Simulation summary

Task: estimate the r2SCAN+rVV10 result for hexagonal VPt3 (P63/mmc) (spins antiparallel between neighbouring (0001) planes).
Answer: density of states within about 0.2 eV of the Fermi level 1.024 states/eV per atom, largest spin moment on one atom 1.309 μB and energy relative to the ferromagnetic start -5.96 meV per V atom
In experiments on VPt3 (phase not stated), the ordered moment is 1 μB (for V, 1.7 K, atomically ordered).

Q: What does MS2 give for cubic Pt6GaSn (Fm-3m) (6 GPa)?
A: The density of states within about 0.2 eV of the Fermi level is 0.472 states/eV per atom.

Task: estimate the HSE06 result for cubic ZnNi3S4 (P-43m).
Answer: density of states within about 0.2 eV of the Fermi level 0.372 states/eV per atom

Q: What does PBEsol give for rhombohedral Pt2NiSi3 (R3m) ((11-20) in-plane biaxial strain of -1%)?
A: The density of states within about 0.2 eV of the Fermi level is 0.405 states/eV per atom, the energy relative to the unstrained cell is 1.398 meV/atom and the mean in-plane stress, positive in tension is -1.554 GPa.

Task: estimate the TPSS result for hexagonal Ru9Co (P-6m2).
Answer: density of states within about 0.2 eV of the Fermi level 0.879 states/eV per atom, spin polarisation near the Fermi level -5.25 % and largest spin moment on one atom 1.350 μB

Q: What does PBEsol give for orthorhombic Co5Ni (Cmmm)?
A: The density of states within about 0.2 eV of the Fermi level is 1.117 states/eV per atom, the spin polarisation near the Fermi level is -73.21 % and the largest spin moment on one atom is 1.631 μB.

Task: estimate the PBEsol+SOC result for Heusler VCo2Sn.
Answer: density of states within about 0.2 eV of the Fermi level 1.200 states/eV per atom, largest spin moment on one atom 1.012 μB and largest orbital moment on one atom, in size 0.034 μB

Q: What does r2SCAN+rVV10 give for tetragonal elemental sulfur (I4/mmm) (1 GPa)?
A: The density of states within about 0.2 eV of the Fermi level is 0.305 states/eV per atom and the mean Fermi velocity is 9.390 10⁵ m/s.

Task: estimate the HSE06 result for trigonal Fe3Co4Ni3 (P3m1).
Answer: density of states within about 0.2 eV of the Fermi level 0.478 states/eV per atom, spin polarisation near the Fermi level -55.87 % and largest spin moment on one atom 3.059 μB

Q: What does TM give for hexagonal InPbSb (P63mc) (in the InSnSb lattice)?
A: The density of states within about 0.2 eV of the Fermi level is 0.386 states/eV per atom.

Task: estimate the r2SCAN+SOC result for tetragonal BaZnCd6 (P4/mmm) ((110) in-plane biaxial strain of +2%, no out-of-plane cell relaxation).
Answer: density of states within about 0.2 eV of the Fermi level 0.467 states/eV per atom

Q: What does r²SCAN give for orthorhombic Fe3Tl2B2 (Cmmm)?
A: The density of states within about 0.2 eV of the Fermi level is 0.492 states/eV per atom, the spin polarisation near the Fermi level is -31.17 % and the largest spin moment on one atom is 2.965 μB.